{"compound": "CoBaTeO₆", "space_group": "P6₃22", "method": "r2SCAN+U", "magnetic moment [μB per atom]": 0.00}
{"compound": "cesium sodium zinc arsenide CsNa₂Zn₃As₃", "space_group": "P6₃/mcm", "method": "DFT (r2SCAN)", "magnetic moment [μB per atom]": 0.00}
{"compound": "nickel osmium silicide NiOsSi", "space_group": "F-43m", "method": "DFT (r2SCAN)", "magnetic moment [μB per atom]": 0.00}
{"compound": "MnICl", "space_group": "P-3m1", "method": "r2SCAN+U", "remark": "the magnetic order is undecided", "magnetic moment [μB per atom]": 0.00}
{"compound": "Ti2NbRh3As3", "space_group": "Imm2", "method": "DFT (r2SCAN)", "magnetic moment [μB per atom]": 0.10}
{"compound": "Cs2NbClF6", "space_group": "Fmm2", "method": "r2SCAN+rVV10", "magnetic moment [μB per atom]": 0.00}
{"compound": "NaZnP", "space_group": "P63/mmc", "method": "DFT (r2SCAN)", "magnetic moment [μB per atom]": 0.00}
{"compound": "Zn2HfTiN4", "space_group": "Pm", "method": "hybrid DFT (HSE06)", "magnetic moment [μB per atom]": 0.00}
{"compound": "SnP₂Se₆", "space_group": "R3", "method": "r2SCAN+rVV10", "magnetic moment [μB per atom]": 0.00}
{"compound": "KPdIrF7", "space_group": "C2/c", "method": "DFT (r2SCAN)", "magnetic moment [μB per atom]": 0.00}
{"compound": "lithium iridium boride Li₂Ir₆B", "space_group": "Fm-3m", "method": "DFT (r2SCAN)", "magnetic moment [μB per atom]": 0.00}
{"compound": "potassium hexafluoroaluminate", "space_group": "Fm-3m", "method": "hybrid DFT (HSE06)", "magnetic moment [μB per atom]": 0.00}
{"compound": "zinc molybdenum fluoride ZnMoF₆", "space_group": "R-3", "method": "r2SCAN+U", "remark": "the magnetic order is undecided", "magnetic moment [μB per atom]": 0.25}
{"compound": "potassium iron palladium fluoride KFePdF₆", "space_group": "Pmna", "method": "r2SCANh", "magnetic moment [μB per atom]": 0.00}
{"compound": "cobalt manganese oxide CoMnO₂", "space_group": "Pna2₁", "method": "r2SCAN+U", "magnetic moment [μB per atom]": 0.50}
{"compound": "sodium platinum indium oxide NaPt₂InO₆", "space_group": "R3", "method": "r2SCAN+rVV10", "magnetic moment [μB per atom]": 0.00}
{"compound": "intermetallic ScCo₂Al", "space_group": "Fm-3m", "method": "DFT (r2SCAN)", "remark": "the magnetic order is undecided", "magnetic moment [μB per atom]": 0.00}
{"compound": "rhenium rhodium silicide ReRhSi", "space_group": "Pnma", "method": "DFT (r2SCAN)", "magnetic moment [μB per atom]": 0.00}
{"compound": "sodium bismuth sulfide Na₃BiS₃", "space_group": "R3c", "method": "DFT-PBE", "magnetic moment [μB per atom]": 0.00}
{"compound": "cesium potassium arsenide Cs₂KAs", "space_group": "P4/mmm", "method": "DFT-PBE", "magnetic moment [μB per atom]": 0.00}
{"compound": "beryllium nitride", "space_group": "P-4m2", "method": "r2SCAN+rVV10", "magnetic moment [μB per atom]": 0.00}
{"compound": "molybdenum(VI) oxide", "space_group": "P-1", "method": "DFT (r2SCAN)", "magnetic moment [μB per atom]": 0.00}
{"compound": "copper manganese aluminum selenide CuMn₂AlSe₄", "space_group": "P-4m2", "method": "DFT-PBE", "magnetic moment [μB per atom]": 0.00}
{"compound": "Hf2OSe3", "space_group": "P-3m1", "method": "r2SCAN+rVV10", "magnetic moment [μB per atom]": 0.00}